Computed values

Q: What does r2SCAN meta-GGA give for Ga3Sn (space group I4/mmm)?
A: The cell volume per atom is 20.7 Å^3/atom.

Task: estimate the r2SCAN+rVV10 result for Y4InS2 (space group Cmcm).
Answer: ħω_p (intraband, unscreened) 2.58 eV, minimum unscreened plasma energy over polarizations 1.75 eV, lowest bulk plasmon energy 13.43 eV, percentage of solar radiation absorbed by an opaque slab 51 %, daylight transmittance of a 10 nm film 36 % and spectral width of the indefinite-permittivity range 0.00 eV

Task: estimate the r2SCAN+rVV10 result for C10H8CdN2O2S2 (space group P2_1/c).
Answer: density of states effective mass for electrons 4.0 m₀, conduction band effective density of states Nc at 300 K 2e+20 cm⁻³, energy distance from the lowest conduction band to the next 0.00 eV, hole eff. mass 1.5 m₀, hole density-of-states effective mass 3.5 m₀ and VB effective density of states at 300 K 1.6e+20 cm⁻³

Q: What does r2SCAN meta-GGA give for Mg3Ga9Al2 (space group Immm)?
A: The cell volume per atom is 18.2 Å^3/atom.

Task: estimate the r2SCAN meta-GGA result for Y3Mo2N6 (space group I4/mmm).
Answer: L* 56, a* -2, CIELAB yellow-blue coordinate b* -15 and CIELAB chroma C* 15

Task: estimate the r2SCAN meta-GGA result for Y3MgZn8 (space group R3m).
Answer: maximum ρλ over the transport axes 33.1 ×10⁻¹⁶ Ω m²

Q: What does r2SCAN meta-GGA give for TbZn3As3 (space group P6_3/mmc)?
A: The cell volume per atom is 21.4 Å^3/atom.

Task: estimate the r2SCAN meta-GGA result for Chevrel phase MgMo6S8.
Answer: L* 72, a* 3, CIELAB yellow-blue coordinate b* 6 and CIELAB chroma C* 7